DFT results

compound; space group; case; method; remark; result
SiGe; Imm2; -1.5% (001) biaxial strain; Tersoff (force field); -; "energy difference ΔE with respect to the unstrained lattice 5.665 meV per atom; average in-plane stress (tensile positive) -2.705 GPa"
HfO2; Pca21; +3% biaxial strain in the (001) plane; DFT (PBEsol); -; "energy difference ΔE with respect to the unstrained lattice 26.40 meV per atom; average in-plane stress (tensile positive) 12.24 GPa"
SiSn; F-43m; -1% uniaxial strain along [111]; PET-OMat-S (machine-learned potential); -; "energy difference ΔE with respect to the unstrained lattice 0.982 meV per atom; uniaxial stress σ (positive in tension) -1.086 GPa"
WMo2N3; C2/m; shear strain of +1.8% between the [100] and [010] directions; PET-MAD-S 1.6 (machine-learned potential); -; "energy difference ΔE with respect to the unstrained lattice 2.159 meV per atom; shear component of the stress tensor 3.906 GPa"
SnSiO4; Cc; -1% uniaxial strain along [100]; DFT (PBE); -; "energy difference ΔE with respect to the unstrained lattice 0.206 meV per atom; uniaxial stress σ (positive in tension) -0.276 GPa"
monoclinic GaAlO3; -; +3.6% (010) biaxial strain; RPBE; -; "energy difference ΔE with respect to the unstrained lattice 26.67 meV per atom; average in-plane stress (tensile positive) 10.53 GPa"
ZrSnSe4; C2/m; uniaxially strained by +1% along [001]; PBE+D3(BJ); -; "energy difference ΔE with respect to the unstrained lattice 0.588 meV per atom; uniaxial stress σ (positive in tension) 0.732 GPa"
LaSi2NbO8; I-4m2; +2.25% (001) biaxial strain; PET-OMat-S (machine-learned potential); -; "energy difference ΔE with respect to the unstrained lattice 9.832 meV per atom; average in-plane stress (tensile positive) 5.398 GPa"
BaCaTi2O6; P4mm; +1.5% biaxial strain in the (001) plane; rigid-ion Morse (force field); doubtful; "energy difference ΔE with respect to the unstrained lattice 4.140 meV per atom; average in-plane stress (tensile positive) 3.561 GPa"
Hf2SSe3; P3m1; +1% (0001) biaxial strain; PBE+D3(BJ); -; "energy difference ΔE with respect to the unstrained lattice 2.043 meV per atom; average in-plane stress (tensile positive) 1.431 GPa"
Sb2TaNbS8; -; sheet, +0.5% biaxial strain in its plane; PET-OMAD-S (machine-learned potential); -; "energy difference ΔE with respect to the unstrained lattice 0.453 meV per atom; avg. in-plane σ2D (tension > 0) 0.374 N/m"
skutterudite cobalt triantimonide; -; +1.5% axial strain along [111] at fixed cross-section; MACE-MPA-0 (machine-learned potential); -; "energy difference ΔE with respect to the unstrained lattice 2.581 meV per atom; uniaxial stress σ (positive in tension) 2.293 GPa"